gaseous InMe2(NH2), name: amidodimethylindium; ωB97M-V//ωB97X-D3(BJ) (remark: not checked against measurements); ionisation energy (vertical): 8.80 eV; adiabatic ionization energy (AIE): 8.06 eV; AEA: 0.17 eV; anion vertical detachment energy: 0.92 eV
gaseous ZrBr3, name: zirconium tribromide; CCSD(T)//ωB97X-D3(BJ); ionisation energy (vertical): 7.85 eV
gaseous Co(CO)2(NO)(PH3), name: dicarbonyl(nitrosyl)(phosphine)cobalt; PBE0-D3(BJ)//ωB97X-D3(BJ) (remark: not checked against measurements); ionisation energy (vertical): 7.82 eV; adiabatic ionization energy (AIE): 7.34 eV; AEA: 0.86 eV; anion vertical detachment energy: 1.47 eV
gaseous MoCpBr2, name: dibromo(cyclopentadienyl)molybdenum; B2GP-PLYP-D3(BJ)//ωB97X-D3(BJ) (remark: not checked against measurements); ionisation energy (vertical): 7.28 eV; adiabatic ionization energy (AIE): 7.03 eV; vertical electron affinity EA_v: 1.66 eV; AEA: 1.87 eV; anion vertical detachment energy: 2.03 eV
gaseous ReH, name: rhenium monohydride; r2SCAN-D4//ωB97X-D3(BJ) (remark: not checked against measurements); ionisation energy (vertical): 7.20 eV; adiabatic ionization energy (AIE): 7.20 eV; vertical electron affinity EA_v: 0.77 eV; AEA: 0.85 eV
gaseous ZnClBr, name: bromochlorozinc; ωB97M-V//ωB97X-D3(BJ); ionisation energy (vertical): 11.04 eV
gaseous MoMeCl3, name: trichloro(methyl)molybdenum; ωB97M-V//ωB97X-D3(BJ) (remark: not checked against measurements); ionisation energy (vertical): 8.73 eV; adiabatic ionization energy (AIE): 8.54 eV; vertical electron affinity EA_v: 1.64 eV; AEA: 2.44 eV; anion vertical detachment energy: 3.12 eV
gaseous SiMe2F(NHSiMe3), name: fluorodimethyl(trimethylsilylamino)silane; PBE0-D3(BJ)//ωB97X-D3(BJ) (remark: not checked against measurements); ionisation energy (vertical): 9.04 eV; adiabatic ionization energy (AIE): 8.36 eV
gaseous CH2I2, name: diiodomethane; CCSD(T)//ωB97X-D3(BJ); ionisation energy (vertical): 9.24 eV
gaseous Zn(NEt2)2, name: bis(diethylamido)zinc; r2SCAN-D4//ωB97X-D3(BJ) (remark: not checked against measurements); ionisation energy (vertical): 6.79 eV; adiabatic ionization energy (AIE): 6.63 eV
gaseous Ag(dmae), name: (2-dimethylaminoethoxo)silver; B2GP-PLYP-D3(BJ)//ωB97X-D3(BJ) (remark: not checked against measurements); ionisation energy (vertical): 7.59 eV; adiabatic ionization energy (AIE): 7.25 eV; vertical electron affinity EA_v: 0.58 eV; AEA (anion rearranges): 0.87 eV; VDE of the rearranged anion: 1.44 eV
gaseous Ru(OMe), name: methoxoruthenium; B2GP-PLYP-D3(BJ)//ωB97X-D3(BJ) (remark: not checked against measurements); ionisation energy (vertical): 7.38 eV; adiabatic ionization energy (AIE): 7.21 eV
gaseous InMe(dmp), name: (3-dimethylaminopropyl)(methyl)indium; ωB97M-V//ωB97X-D3(BJ) (remark: not checked against measurements); ionisation energy (vertical): 5.90 eV; adiabatic ionization energy (AIE): 4.90 eV; vertical electron affinity EA_v: 0.29 eV; AEA: 0.86 eV; anion vertical detachment energy: 1.23 eV
gaseous GaH2(SMe), name: dihydrido(methanethiolato)gallium; CCSD(T)//ωB97X-D3(BJ) (remark: not checked against measurements); ionisation energy (vertical): 9.35 eV; adiabatic ionization energy (AIE): 8.94 eV; AEA: 0.39 eV; anion vertical detachment energy: 1.22 eV
gaseous InMe(dmae), name: (2-dimethylaminoethoxo)(methyl)indium; ωB97M-V//ωB97X-D3(BJ) (remark: not checked against measurements); ionisation energy (vertical): 6.55 eV; adiabatic ionization energy (AIE): 5.46 eV; vertical electron affinity EA_v: 0.72 eV; AEA: 1.32 eV; anion vertical detachment energy: 1.77 eV
gaseous Hf(NH2)2(NMe2), name: diamido(dimethylamido)hafnium; ωB97M-V//ωB97X-D3(BJ) (remark: not checked against measurements); ionisation energy (vertical): 5.72 eV; adiabatic ionization energy (AIE): 5.57 eV; vertical electron affinity EA_v: 0.03 eV; AEA: 0.21 eV; anion vertical detachment energy: 0.41 eV